Computed values

Sb₄S₃Te₃ (space group P2/m) was studied in rVV10, where its V/N equals 29.7 Å³/atom.